AgP2VS6, Sb_{P} defect in a sheet, 1 of 4 replaced / r²SCAN+D3(BJ)-ATM (remark: not the ground state) / substitutional energy: 1.54 eV
fluorite-type PtAl2 (Fm-3m), Mn_{Al} defect, 1 of 16 replaced / r²SCAN+rVV10 (remark: doubtful: it includes the strain energy of another functional's geometry) / substitutional energy: 0.92 eV
Sc2InAlN4 (Cmmm), Cd_{Sc} defect, 1 of 8 replaced / mBEEF (remark: doubtful: it includes the strain energy of another functional's geometry) / substitutional energy: 6.87 eV
A15 W3Si, Zn_{Si} defect, 1 of 8 replaced / r²SCAN+D3(BJ) / substitutional energy: 0.68 eV
La2Pd2PAsO2 (P4mm), Si_{As} defect, 1 of 4 replaced / PET-OMat-S (machine-learned potential) / substitutional energy: 0.06 eV
InGa4NAs4 (R3m), Cd_{Ga} defect (site 1 of 4), 1 of 16 replaced / r²SCAN+D3(BJ)-ATM (remark: doubtful: it includes the strain energy of another functional's geometry) / substitutional energy: 1.42 eV
Pd13Cu3 (Amm2), Pt substituting for Pd (site 3 of 7), 1 in 26 / PBEsol / substitutional energy: -0.14 eV
CaB2GeO6 (R-3), Ga_{Ge} defect, 1 of 4 replaced / r²SCAN+rVV10 / substitutional energy: 1.84 eV